DFT results

With DFT (r2SCAN), we obtain for the lanthanum gadolinium oxide LaGdO$_{2}$ in I4$_{1}$/amd an average volume per atom of 15.8 Å^3/atom.
With DFT (r2SCAN), we obtain for the vanadium nickel germanide VNi$_{6}$Ge in Fm$\bar{3}$m (spin-unpolarized) an average volume per atom of 10.9 Å^3/atom.
Calculations on Ca$_{7}$MgZr$_{8}$(BO$_{3}$)$_{16}$ in R$\bar{3}$ with PBE0 yield an average volume per atom of 11.2 Å^3/atom.
Calculations on the iron nickel zinc antimonide Fe$_{5}$Ni$_{2}$ZnSb$_{16}$ in P2/m with DFT (r2SCAN) yield an average volume per atom of 21.4 Å^3/atom.
With r2SCAN+U, we obtain for KMnP$_{3}$O$_{9}$ in P$\bar{6}$c2 an average volume per atom of 14.0 Å^3/atom.
Calculations on the plutonium rhenium boride PuReB$_{2}$ in Pnma with DFT (r2SCAN) yield an average volume per atom of 12.7 Å^3/atom.
With hybrid DFT (HSE06), we obtain for defect chalcopyrite zinc gallium telluride in I$\bar{4}$ an average volume per atom of 31.0 Å^3/atom.
With DFT (r2SCAN), we obtain for LiAlTe2 in I-42d an average volume per atom of 30.2 Å^3/atom.
Calculations on Mg$_{2}$Ga$_{2}$Te$_{2}$S$_{3}$ in P$\bar{3}$m1 with r2SCAN+rVV10 yield an average volume per atom of 23.9 Å^3/atom.
With DFT (PBEsol), we obtain for the potassium lead vanadium oxide KPbVO$_{4}$ in Pnma an average volume per atom of 15.8 Å^3/atom.
With DFT (r2SCAN), we obtain for Ba2MgN2 in I4/mmm an average volume per atom of 23.8 Å^3/atom.
Calculations on Fe3Pd8 in C2/m with DFT (r2SCAN) yield an average volume per atom of 14.4 Å^3/atom.